| Formula | Space group | Case | Method | Remark | Result |
|---|---|---|---|---|---|
| Sn5C3 | P-43m | - | r2SCAN meta-GGA | doubtful | density of states within about 0.2 eV of the Fermi energy 0.167 states/eV per atom |
| Nb3WC2 | Cm | +1% uniaxial strain along [001] | DFT (PBEsol) | - | density of states within about 0.2 eV of the Fermi energy 0.386 states/eV per atom; E(ε) − E(0) 1.530 meV per atom; uniaxial stress (+ tensile, − compressive) 3.904 GPa |
| trigonal NbSiC2 | P3m1 | - | PW91 | - | density of states within about 0.2 eV of the Fermi energy 0.382 states/eV per atom |
| Ti6BSn2 | P-62m | - | DFT (PBE) | - | density of states within about 0.2 eV of the Fermi energy 0.670 states/eV per atom |